{"formula": "ordered Mg0.75Zn0.25O", "sg": "Cmmm, no. 65", "xc": "PBE", "formation energy [eV/atom]": -2.34}